Ru<sub>5</sub>Co in R32, #155, point defect O<sub>i</sub><sup>×</sup>, 24-atom cell, Ru-rich growth conditions by GGA-PBEsol → energy of formation 1.17 eV